First-principles data

When orthorhombic HfZr2N4 (Pnma, orthorhombic) (temperature: 300) is calculated with DFT-r2SCAN, the lattice thermal conductivity along c at 300 K by the Boltzmann equation in r2SCAN is 3.22 W/(m K). When Ti2Mo2C3 (C2/m) is calculated with DFT-r2SCAN, the density is 6.78 g/cm³, the energy above competing phases is 35 meV/atom, the cohesive energy is 6.83 eV/atom and the states at Fermi level is 0.35 per eV per atom. When monoclinic Mg6Se5S (C2/m, monoclinic) is calculated with DFT-r2SCAN, the shear modulus is 48 GPa and the Young's modulus is 116 GPa. We ran DFT-PBEsol on hexagonal Ti5CuGa3 (P6_3/mcm, hexagonal) and found that its density is 6.23 g/cm³, its energy above competing phases is 20 meV/atom and its states at Fermi level is 1.00 per eV per atom. When monoclinic Ti2Ta5 (C2/m, monoclinic) is calculated with DFT-r2SCAN, the density is 13.32 g/cm³, the energy above competing phases is 63 meV/atom, the cohesive energy is 6.97 eV/atom and the states at Fermi level is 1.26 per eV per atom. We ran DFT-PBEsol on CrB-type HfAl and found that its volume is 18.5 Å³/atom. When cubic InTe (Fm-3m, cubic) is calculated with r2SCAN+rVV10, from the optical spectrum, the plasma energy of the free electrons is 6.73 eV. We ran DFT-HSE06 on rhombohedral Zn3In2Te6 (R3, rhombohedral) and found that its magnetic moment is 0.00 μB/atom. When orthorhombic MgCr2B6 (Immm, orthorhombic) is calculated with DFT-r2SCAN, the magnetic moment is 0.00 μB/atom. When CdAl4As4Se (R3m) is calculated with DFT-r2SCAN, the electronic permittivity by r2SCAN is 7.93. We ran r2SCAN+U on tetragonal CaCuF4 (I4/mcm, tetragonal) and found that its magnetic moment is 0.00 μB/atom. When orthorhombic RbLiO (Pnma, orthorhombic) is calculated with DD-RSH-CAM with spin-orbit coupling, the calculated excess of the least direct gap over the band gap by DD-RSH-CAM is 0.04 eV.